Calculated properties

Within r2SCAN+rVV10, V3Te2 in I4/mmm is found to have a ρ of 6.83 g/cm^3, a signed distance to the hull of all other phases (positive above) of 247 meV per atom, a cohesive energy per atom of 4.22 eV atom⁻¹ and an electronic DOS g(EF) of 0.42 per eV per atom.